Formula	Case	Method	Remark	Result
C + Fe system (two neutral atoms in free space)	spin-polarized (unrestricted), lowest state found	scalar-relativistic CCSD(T)	unlike r2SCAN's	net unpaired electron count at an internuclear distance of 0.1 Å 0.00; net unpaired electron count at an internuclear distance of 0.2 Å 0.00; net unpaired electron count at an internuclear distance of 0.45 Å 0.00; net unpaired electron count at an internuclear distance of 0.5 Å 0.00
Si + Fe system (two neutral atoms in free space)	spin-polarized (unrestricted), lowest state found	scalar-relativistic r2SCAN	spin-contaminated, so the true ground state's may differ	net unpaired electron count at an internuclear distance of 1.8 Å 2; net unpaired electron count at an internuclear distance of 2 Å 2